RPBE//r2SCAN+rVV10 gives an inhibitor layer of phenylphosphonic acid (bound by PhPO3H2 → PC6H6O3* + ½ H2) on bare TiN(100) (1.78 nm² cell) (remark: r2SCAN+rVV10 missed its lab check on layers' densities and losses; its electronic state is in doubt) a full-layer coverage, until sites run out or further molecules gain over 2.0 eV less than the first of 3.9 molecules per nm². ωB97M-V//r2SCAN+rVV10 predicts that an inhibitor layer of octylphosphonic acid (bound by OctPO3H2 + NH2* → PC8H18O3* + NH3) on a-Si3N4 with an areal density of 4.3 per nm² for NH2 and 4.3 per nm² for NH (1.16 nm² cell) (remark: r2SCAN+rVV10 missed its lab check on layers' densities and losses; one patch of a glass that a learned potential made; the slab has a lower form) has a full-layer coverage, until sites run out or further molecules gain over 0.9 eV less than the first of 4.3 molecules per nm².